DFT results

When Ta_{Zr} in N2TiZr (P-6m2) (25% Ta) is calculated with rev-vdW-DF2, the average DOS within approximately ±0.4 eV of the Fermi level is 0.371 states/eV per atom.

When Sb_{Ge} in Co3GePdSi3 (R3) (1 in 4) is calculated with AM05, the average DOS within approximately ±0.4 eV of the Fermi level is 0.405 states/eV per atom.

When AuCd3P6 (P-1) is calculated with PBE+D3, the average DOS within approximately ±0.4 eV of the Fermi level is 0.263 states/eV per atom.

When N3NbTa2 (Cm) is calculated with WC, the average DOS within approximately ±0.4 eV of the Fermi level is 0.083 states/eV per atom.

When Bi_{Ta} in a sheet of MoSe4Ta (16.7% Bi) is calculated with GGA-PBE, the average DOS within approximately ±0.4 eV of the Fermi level is 0.422 states/eV per atom.

We ran r²SCAN on In_{Sb} in Hf6NiSb2 (P31m) (1 in 6) and found that its average DOS within approximately ±0.4 eV of the Fermi level is 0.639 states/eV per atom.

When CSi12Sn3 (I-4m2) is calculated with DFT-LDA, the average DOS within approximately ±0.4 eV of the Fermi level is 0.197 states/eV per atom and the alloy formation enthalpy from the P-4m2 parent compounds SnSi3 and CSi3 is 115.1 meV per atom.

We ran GGA-PBE on AsGePSn (Cm) and found that its average DOS within approximately ±0.4 eV of the Fermi level is 0.278 states/eV per atom.

When Ru5Pt (P-6m2) (under +1.5% of biaxial strain in the (0001) plane) is calculated with GGA-PBE, the average DOS within approximately ±0.4 eV of the Fermi level is 0.980 states/eV per atom.

We ran r²SCAN on N3TaW2 (R32) and found that its average DOS within approximately ±0.4 eV of the Fermi level is 0.434 states/eV per atom.

We ran DFT-LDA on Sb_{Te} (next to 3 Mo) in MoNbTe4 (P-6m2) (under +2.4% of biaxial strain in the (0001) plane, 6.25% Sb) (remark: doubtful: the cells may differ in a second way, such as a distortion that only some of them made, so their differences needn't come from the stated change) and found that its average DOS within approximately ±0.4 eV of the Fermi level is 0.515 states/eV per atom.

When a neutral H interstitial in B2 RuAl (Pm-3m) (32-atom cell) is calculated with GGA-PBEsol, the average DOS within approximately ±0.4 eV of the Fermi level is 0.677 states/eV per atom.

When As_{Ge} (next to 1 C) in CGe3Si2 (Cm) (1 in 18) is calculated with GFN1-xTB (tight binding), the average DOS within approximately ±0.4 eV of the Fermi level is 0.106 states/eV per atom.

When GaIn2Sb3 (P3m1) (under +2% of biaxial strain in the (0001) plane ({111} on the underlying cubic axes)) is calculated with rSCAN (remark: doubtful), the average DOS within approximately ±0.4 eV of the Fermi level is 0.041 states/eV per atom.

We ran DFT-LDA on I_{Te} (next to 3 W) in Se2TaTe2W (P3m1) (25% I) and found that its average DOS within approximately ±0.4 eV of the Fermi level is 0.631 states/eV per atom.

We ran GGA-PBE on Pd_{Ni} in AlCuNiRu (F-43m) (1 in 8) and found that its average DOS within approximately ±0.4 eV of the Fermi level is 1.030 states/eV per atom, its spin polarisation of the electronic states near the Fermi level is -32.25 %, its total spin magnetic moment of the cell is 6.655 Bohr magnetons and its highest spin magnetic moment among all atomic sites is 0.497 Bohr magnetons.

We ran PBE+D3 on neutral Ge_{Si} (site 5 of 8) in C3GeSi8 (P3m1) (36-atom cell) and found that its average DOS within approximately ±0.4 eV of the Fermi level is 0.206 states/eV per atom.

We ran GGA-PBEsol on CrMoCN (P-6m2) and found that its average DOS within approximately ±0.4 eV of the Fermi level is 0.398 states/eV per atom.

When Mn3Ir2Al3 (P-6m2) is calculated with GGA-PBEsol, the average DOS within approximately ±0.4 eV of the Fermi level is 0.557 states/eV per atom and the highest spin magnetic moment among all atomic sites is 3.184 Bohr magnetons.

When neutral Ti_{Hf} in HfN3Ti2 (I4/mmm) (30-atom cell) is calculated with optB88-vdW, the average DOS within approximately ±0.4 eV of the Fermi level is 0.408 states/eV per atom.

When Ba3O9TaTi2 (Cmmm) is calculated with GGA-PBE, the average DOS within approximately ±0.4 eV of the Fermi level is 0.190 states/eV per atom.

When cubic perovskite O3SrTa (Pm-3m) is calculated with GGA-PBEsol (remark: doubtful), the average DOS within approximately ±0.4 eV of the Fermi level is 0.244 states/eV per atom.

When Si4TaW (Cmmm) is calculated with GGA-PBEsol, the average DOS within approximately ±0.4 eV of the Fermi level is 0.250 states/eV per atom.

When L12 Au3Pd is calculated with r²SCAN, the average DOS within approximately ±0.4 eV of the Fermi level is 0.342 states/eV per atom and the alloy formation energy referenced to the Fm-3m phases of palladium and gold is -87.61 meV per atom.